DFT results

rev-vdW-DF2 predicts that the reaction Si2H6* → 2 SiH3* on Si-terminated NbSi2(10-12) precovered with 7.8 CH3O per nm² (1.53 nm² cell) (remark: the surface itself rearranges; the barrier may be too low, as DFT didn't follow the whole path) has a Si-Si distance in the transition state (breaking bond) of 2.94 Å, a magnitude of the transition state's imaginary frequency (rigid slab) of 217 cm-1, a net Bader charge on the adsorbate in the transition state of -0.30 e and a zero-point correction to the forward barrier of -0.04 eV.
rev-vdW-DF2 predicts that the elementary step SiH₂SiH₂* → 2 SiH₂* on HfSi(210) with Si termination (indexed with b < c < a) has a Si-Si distance in the transition state (breaking bond) of 3.29 Å, a magnitude of the transition state's imaginary frequency (rigid slab) of 129 cm-1, a net Bader charge on the adsorbate in the transition state of -0.94 e and a zero-point correction to the forward barrier of -0.03 eV.